Calculated properties

Mo(HI)(NH)I3* dissociation to Mo(NH)I3* + HI* on β-Mo2N(001) (Mo/N termination)
functional: optB88-vdW//rev-vdW-DF2
remark: this method puts whole depositions too far uphill; the program warned about an electronic state
ΔE_r (each adsorbed species calculated separately): -0.40 eV

intermediate in the aqueous cleavage of the Si-N bond of Si(NH2)3-NHSiF3 (a cluster model of silicon nitride) by F⁻, 3 further explicit waters, etchant at 1 mol/L, associative path; at this point: adduct
functional: B3LYP-D4/C-PCM
silicon–nitrogen separation along the bond to the leaving group: 1.888 angstrom
Si–F distance to the incoming group: 1.771 angstrom
angle of the new bond relative to the bond to the leaving group: 180 °